Calculated properties

formula; case; theory; remark; result
initially bare Si(100), with buckled dimers (p(2×2)), after adsorbing 1.7 Br per nm²; reaction HBr(g) → Br(surface) + 1/2 H2(g), 1.18 nm² cell; HSE06//r2SCAN+rVV10; r2SCAN+rVV10 missed its lab check on metals; mean energy of reaction for building up this coverage from zero -1.75 eV
O-adsorbed TiN(100) (θ = 2.8 O/nm², initially adsorbate-free surface); reaction H2O(g) → O(surface) + H2(g), lateral cell area of 0.71 nm²; rev-vdW-DF2//r2SCAN+rVV10; "not checked against measurements; a rebuilt layer, which a real surface needn't reach"; mean energy of reaction for building up this coverage from zero -0.47 eV
hydroxylated rutile SnO2(110), with 4.7 terminal OH and 4.7 bridging OH per nm², after adsorbing 6.2 HCl per nm²; reaction HCl(g) → HCl(surface, split or whole), lateral cell area of 1.29 nm²; r2SCAN+rVV10; "not checked against measurements; sensitive to the slab's thickness"; "mean energy of reaction for building up this coverage from zero -0.96 eV; mean ΔE_rxn from 4.7 nm⁻² up to this coverage -0.60 eV"
rearranged form of amorphous SiO2 with OH, after adsorbing 5.5 HF per nm²; reaction HF(g) → HF(surface, split or whole), 1.45 nm² cell; RPBE//r2SCAN+rVV10; "not checked against measurements; a rebuilt layer, which a real surface needn't reach; one patch of a glass that a learned potential made"; "mean energy of reaction for building up this coverage from zero -0.56 eV; mean ΔE_rxn from 4.1 nm⁻² up to this coverage -0.13 eV"